Compound; Space group; Case; Theory; Remark; Result
NiCu; C2/m; -; PBE; -; "DOS within ~0.2 eV of EF 1.079 states/eV per atom; average Fermi velocity 2.367 10⁵ m/s; degree of spin polarisation around EF -39.88 %; largest atomic spin magnetic moment 0.195 μ_B"
IrPtGeSi; Pm; -; AM05; -; DOS within ~0.2 eV of EF 0.148 states/eV per atom
PtAg₃; Pm3̄m; -; PBE; doubtful; DOS within ~0.2 eV of EF 0.289 states/eV per atom
Ni₂Cu₃; C2/m; +1% (001) biaxial strain; revPBE; doubtful; DOS within ~0.2 eV of EF 0.766 states/eV per atom
Ag₂LiScI₆; Fm3̄m; 6 GPa; PBE; doubtful; DOS within ~0.2 eV of EF 0.169 states/eV per atom
TaNbP₂; Pmm2; -; LDA; -; DOS within ~0.2 eV of EF 0.187 states/eV per atom
CuGaOSe; R3m; 6 GPa; r2SCAN; -; "DOS within ~0.2 eV of EF 0.344 states/eV per atom; average Fermi velocity 3.202 10⁵ m/s"
Mo₃Mn₃Pt₂; P6̄m2; -; PBE; -; DOS within ~0.2 eV of EF 0.956 states/eV per atom